Simulation summary

r2SCAN+rVV10 with HSE06 band edges predicts that a vanadium atom occupying a B lattice site in hexagonal boron nitride (remark: such peaks were too low in GaN; this method missed its lab check on levels) has an emission peak if radiative (electron capture at charge +1) of 2.86 eV.

r2SCAN with semicore states predicts that an O atom (bonded to 1 In and 3 Zn at 1.97 to 2.18 Å) in amorphous In-Ga-Zn oxide (In:Ga:Zn = 2:1:3) (defect-free, quenched sample 1) (remark: such values missed their lab check; a learned potential made the glass) has a quadrupole coupling C_Q of ¹⁷O of -2.16 MHz.

HSE06 on r2SCAN geometries predicts that the recoil ejection of O from the surface of bare MgO(100) (kick 25° from the outward normal at a random open azimuth to the O atom, which has 5 O-Mg bonds to the surface and is outermost, 1.41 nm² cell at 0 K) (remark: not checked against measurements) has a frozen-atom removal energy (to take neutral O far away with every atom frozen) of 9.02 eV.

r2SCAN+rVV10 gives the W(110) surface carrying 28.3 adsorbed hydrogen atoms per nm², with no termination before adsorption (surface unit cell of 0.85 nm²) (remark: from a provisional projection) a mean ICOHP of the intact back bonds to W before the modification (surface W bonded to 5 H of the added atoms) of -2.60 eV and a mean ICOHP of the intact back bonds to W after the modification (surface W bonded to 5 H of the added atoms) of -1.99 eV.

r2SCAN+rVV10 gives polar orthorhombic (Pca21) ZrO2 with Ge on 9.38% of the cation sites (stress-free, one quasi-random Zr29Ge3O64 cell) (remark: not checked against measurements; the polar phase is strongly distorted; uncertain, as one strain is very soft) a Hill bulk modulus of 191 GPa and a Hill shear modulus of 77 GPa.

r2SCAN with semicore states predicts that a Ga atom (bonded to 5 O at 1.86 to 2.01 Å) in amorphous Ga-Zn oxide (Ga:Zn = 2:1) (defect-free, quenched sample 1) (remark: such values missed their lab check; a learned potential made the glass; the sign means little, as η is near 1) has a quadrupole coupling C_Q of ⁷¹Ga of -15.1 MHz.

HSE06-D3(BJ)//r2SCAN+rVV10 predicts that the reaction F* + RuO4 → RuO4F* (bound by one of its O in the place of that F) on amorphous HfO2 with 6.7 F per nm² (1.19 nm² cell) (remark: not checked against measurements; one patch of a glass that a learned potential made; the slab has a lower form) has a reaction energy (from the separated reactants to the adsorbed products) of 0.48 eV.

PBEsol on r2SCAN geometries predicts that an extra Rh atom in amorphous SiO2 (charge 0, mean over cells) (remark: not checked against measurements; a learned potential made the glass) has a barrier to migrate 10 Å from its lowest site of 1.33 eV.

r2SCAN-D4/SMD//B3LYP-D4 predicts that the reaction of the F⁻ anion with Si(NH2)3–NHCH3 (model compound for SiCN) that cleaves the Si–N linkage in water (3 additional explicit water molecules, 1 M etchant, associative mechanism) (remark: this method missed its lab check; ωB97M-V's Si-N barriers are far below those from measured etch rates) has a Gibbs energy barrier at 25 °C (largest rise from the reactants or any minimum reached first) of 66.3 kJ/mol and a log10 of the Eyring rate per bond in s⁻¹ (25 °C, 1 mol/L of etchant) of 1.2.

PBEsol predicts that Mg and Ge co-doped wurtzite GaN (8.33% and 8.33% of cation sites, respectively) (cell and ions relaxed to zero stress, single Ga40Mg4Ge4N48 SQS cell) (remark: not checked against measurements) has an electromechanical coupling kt² of 1.7 %.

HSE06 (partly with r2SCAN force constants) + T-matrix and Boltzmann transport gives an In atom occupying a Ga lattice site (In(Ga)) in cubic gallium phosphide (neutral charge state, defect density 1×10²⁰ cm⁻³) (remark: the same calculation in r2SCAN missed its lab check) a reduction of the lattice thermal conductivity at 300 K of 52 % and an added thermal resistivity at 300 K of 9.5 m K/kW.

ωB97M-V//ωB97X-D3(BJ) predicts that the gas-phase dissociative ionization e⁻ + Si(OMe)2(OEt) → Si(OMe)2 + OEt⁺ (rearranged) + 2 e⁻ (remark: not checked against measurements) has a thermochemical threshold energy at 0 K of 8.86 eV.

CCSD(T)//ωB97X-D3(BJ) predicts that the gas-phase formation of SiHCl2OCH(CH3)2 and HCl from SiHCl3 and CH3CH(CH3)OH by protonolysis (remark: the same calculation in ωB97M-V missed its lab check on activation energies) has an activation enthalpy at 298 K (from separated reactants, singlet path) of 44.2 kJ/mol.

r²SCAN gives an In atom (bonded to 5 O; 3.76 Å from the defect) at interstitial H (charge +1; as a hydroxyl; nearest metals Zn at 2.2 Å, Zn at 2.5 Å, In at 2.6 Å, In at 2.7 Å and Ga at 2.9 Å) in amorphous 5:1:6 indium-gallium-zinc oxide (remark: such values missed their lab check, which had only other elements; a learned potential made the glass; the sign means little, as η is near 1) a quadrupole coupling C_Q of ¹¹⁵In of 175 MHz and a field-gradient asymmetry η of 0.92.

B3LYP-D4/C-PCM with no outer waters gives the aqueous [ZrCl2(H2O)6]²⁺ ion (triangular dodecahedron, spin multiplicity 1) a highest harmonic wavenumber of 3810 cm-1.

HSE06 on r2SCAN geometries gives an O atom (bonded to 1 In and 2 Ga; 2.66 Å from the defect) at an O vacancy holding two H (charge 0; as two H on metals; the missing O was bonded to 2 In, 1 Ga and 1 Zn; nearest metals In at 1.8 Å, Ga at 2.1 Å, Zn at 2.4 Å, In at 2.4 Å and In at 3.4 Å) in amorphous 2:3:1 indium-gallium-zinc oxide (remark: such values missed their lab check; a learned potential made the glass) a quadrupole coupling C_Q of ¹⁷O of 5.93 MHz.

a mean-field microkinetic model on optB88-vdW//rev-vdW-DF2 (worse than guessing on published processes) gives IrCl(CO)3/AlI3/H2 thermal ALD of IrAl (dosed in that order) on Al/Ir-terminated IrAl(110) (doses: 10 Pa for 2 s then 100 Pa for 10 s then 100 Pa for 10 s, with 5 s purges) (remark: this model missed its lab check; growth from the precursor alone may be false; the model has no sink for the precursor's carbon, so any that stays limits growth; saturation is unsure, as dense layers rebuild the surface; self-limited growth, off the film's composition, with solid Al2O3 favoured) a net Al growth per cycle (100 °C) of 0.064 atoms/nm² and a net Ir growth per cycle (100 °C) of 3.1 atoms/nm².

ωB97M-V//ωB97X-D3(BJ) gives the gas-phase electron-impact dissociative ionization e + BHBr → BBr⁺ + H + 2e (remark: not checked against measurements) a thermochemical threshold energy at 0 K of 12.38 eV.

LAK + Landauer transport gives interstitial O at the asymmetric 61.9° grain boundary (1 -5 5)/(-7 -1 1) (Σ17) in fluorite CoSi2 (site ranked 3 of 77 from the most stable by a learned potential, 0.99 solute atoms per nm²) (remark: the same calculation in r2SCAN missed its lab check on pure metals' clean boundaries; may depend on the cell's size; may not be converged) a specific resistance added to the clean boundary's of -0.33 fΩ m², a specific resistance of 2.76 fΩ m², a mean electron reflection probability (incident from the (1 -5 5) grain) of 68.8 %, a mean electron reflection probability (incident from the (-7 -1 1) grain) of 68.3 % and a Landauer conductance per area of 0.2486 ×10¹⁵ S/m².

rev-vdW-DF2 predicts that *N2H4 + *I → *NH2NH + *HI on Mo(321) (remark: this method missed its lab check) has an activation barrier from the separately adsorbed reactants of 1.77 eV.

r2SCAN+rVV10//rev-vdW-DF2 gives the dissociation of adsorbed CH3NC(CH3)NCH2 into adsorbed CH3NC(CH3)NCH and H on Ni(111) (remark: the same calculation in rev-vdW-DF2 missed its lab check) an activation barrier from the adsorbed reactant of 0.60 eV and an energy of the transition state relative to the gas-phase reactant of -2.40 eV.

RPBE on rescaled PBEsol geometries gives the (201) surface of RuAl (Pm-3m) (unreconstructed, vicinal to Al-ended (100), lowest-energy edge termination in PBEsol at midway chemical potentials, whose least coordinated atom is Al with 6 neighbours, with 0.5 more Al atoms per period than the crystal and its terraces would have) (remark: not checked against measurements) a work function of 3.87 eV.

r2SCAN + T-matrix and Boltzmann transport gives Pd on C's site in C (Fd-3m) (charge +1, 1 unpaired electron, no free-carrier scattering, 1e20 defects/cm³) (remark: this method missed its lab check on dopants that give free carriers; leaves out scattering by the defect's spin or reorientation; rough, as its spin state depends on the k-points) a lattice thermal conductivity at 300 K (with only the defect's mass change) of 539 W/(m K) and a lattice thermal conductivity at 300 K (with only the defect's force-constant change) of 495 W/(m K).

HSE06-D3(BJ)//r2SCAN+rVV10 gives the reaction Al(acac)* + F* + Sn(acac)2(g) → Al(acac)2* + SnF(acac)(g) at a top Al atom (originally bonded to 4 F and 2 O) on AlOF in the amorphous phase (1.39 nm² cell of a rebuilt version of the surface) (remark: not checked against measurements; a state may be metastable; one site of one small amorphous model) a reaction energy of the ligand's uptake of 0.29 eV.

r2SCAN+rVV10 gives the reaction Y-O + H2O → Y-OH + H-O of one molecule with one Y-O bond in glassy Y2Si2O7 (at one 2.32 Å bond picked for a low transition state, with the attacked Y bonded to 8 O, and the leaving O to 1 Si and 2 Y at angles of 100° and 163° to the bond, with the molecule beside it, before it reacts) (remark: a learned potential made the glass; other bonds change too) a Bader charge of the attacked Y of 2.33 e, a Bader charge of the leaving O of -1.56 e, a Bader charge of the molecule's O of -1.36 e and a Bader charge of the transferred H of 0.67 e.

HSE06-D3(BJ)//r2SCAN+rVV10 predicts that the reaction Ga(CH3)3(g) + H* → Ga(CH3)2* + CH4(g) (exchange with a surface group; the two bonds swap partners) at a surface Si atom on H-covered Si(110) (1.25 nm² cell) (remark: not checked against measurements) has an activation barrier (from the adsorbed state) of 1.30 eV, a transition-state energy (relative to the separated reactants) of 0.79 eV, a reverse barrier (from the adsorbed products) of 1.89 eV and an overall barrier (largest rise from any state to a later one, desorption included) of 1.30 eV.

CCSD(T)//ωB97X-D3(BJ) predicts that the gas-phase ion-pair formation e⁻ + ZnH(NEtMe) → ZnH⁻ + NEtMe⁺ (rearranged) + e⁻ (remark: not checked against measurements) has a thermochemical threshold energy at 0 K of 7.63 eV.

optB88-vdW//rev-vdW-DF2 predicts that the dissociation of adsorbed CH3C(O)O into adsorbed CH3CO and O on Ir(111) (remark: not checked against measurements) has a reaction energy (each species adsorbed separately) of 0.38 eV.

r2SCAN on r2SCAN+rVV10 geometries predicts that a Si atom (in ClH2Si; bonded to 2 H and Cl, and to Ta of the surface) of reacted SiH2Cl2 (split into ClH2Si (on Ta) and Cl (on Ta)) on clean (100) facet of the cubic polymorph of TaN (distorted structure) (areal coverage of 0.65 per square nanometer) (remark: the thin slab distorts; the surface is metastable, as it has a lower form; other products may be lower) has a Bader charge of Si (ground state) of 1.56 e, a Bader charge of Si (with the core hole, counting its charge) of 0.84 e and an adsorbate's gain of Bader electrons with the core hole (which overstates the charge transfer) of 0.86.

optB88-vdW//rev-vdW-DF2 gives a Cp adlayer on silicon-terminated TaSi2(10-12) (2.04 nm² surface supercell) (remark: not checked against measurements; a forced packing, past saturation) a mean formation energy per adsorbate (5.9 per nm², against CH4(g) and H2(g)) of 6.26 eV.

RPBE gives a single Cu adatom on Cu(111) (remark: the same calculation in r2SCAN+rVV10 missed its lab check on metal adatoms) an adsorption energy from the free atom (negative if bound) of -2.338 eV.

r2SCAN+rVV10 gives the Al(110) surface carrying 1.1 adsorbed nitrogen atoms per nm², with no termination before adsorption (surface unit cell of 0.90 nm²) a mean Bader charge (added N bonded to 4 Al) of -2.62 e and a mean N-Al bond length (added N bonded to 4 Al) of 1.908 Å.